Computed values

Task: estimate the r²SCAN result for a Mn-for-Mo substitution (Mn_Mo) in 2H-molybdenum ditelluride in P6₃/mmc, #194 (1 in every 8 substituted).
Answer: calculated highest occupied to lowest unoccupied eigenvalue gap 0.000 eV

Q: What does HISS give for H₂Cd₂O₃ in P3̄m1, #164?
A: The calculated direct band gap is 3.096 eV.

Q: What does r²SCAN give for ZrMoHfTaC₂N₂ in C2/m, #12?
A: The D_calc is 10.91 g/cm³, the mean NN distance is 2.204 Å, the lattice constant a is 10.47 Å, the length of lattice vector b is 3.164 Å, the c lattice constant is 11.15 Å and the ∠(a, c) of the conventional cell is 99.09 degrees.

Q: What does HSE06 give for the neutral H interstitial (Hᵢ) in SrZnB₂O₅ in C2, #5 (27-atom supercell, referenced to the pure elements) (remark: doubtful: it includes the strain energy of another functional's geometry)?
A: The energy of formation is 3.1 eV.

Q: What does HSE12 give for Fe2GeO5 in Cmcm?
A: The calculated energy gap is 3.3 eV.

Task: estimate the PBEsol result for Ru3Co3Ni2Al4 in P2/m.
Answer: DOS within ~0.4 eV of EF 0.981 states/eV per atom, spin polarization near the Fermi level -7.10 %, arithmetic mean of the Voigt and Reuss shear moduli 109.6 GPa, Hill-averaged Young's modulus 281.5 GPa, maximum spin magnetic moment on a single atom 0.778 μ_B and Poisson's ratio νH in the Hill approximation 0.284

Q: What does r2SCAN+D3(BJ) give for NaMg₂InSe₄ in I4̄2m, #121?
A: The enthalpy of formation is -1.2 eV atom⁻¹.

Task: estimate the SevenNet-l3i5 (machine-learned potential) result for NbAu in Cmme, #67 (remark: doubtful: it relaxed to a cell whose proportions differ from the given one's by over 8%).
Answer: enthalpy of formation -0.1 eV atom⁻¹

Task: estimate the HSE06 result for Ru₂AuAl₃ in P4/mmm, #123.
Answer: DOS within ~0.2 eV of EF 0.175 states/eV per atom

Q: What does HSE06 give for ordered Ga₀.₄Al₀.₆As₀.₆Sb₀.₄ in I4̄m2, #119?
A: The calculated energy gap is 1.5 eV.

Q: What does r2SCAN+D3(BJ)-ATM give for P substituting for Te in Y2Se2Te in Immm (1 in 7)?
A: The substitution energy E_sub is 1.8 eV.

Task: estimate the PBEsol result for the (11-20) surface of CaScCu2Ga2 in P-3m1 (4.3 Å film).
Answer: DOS within ~0.2 eV of EF 0.680 states/eV per atom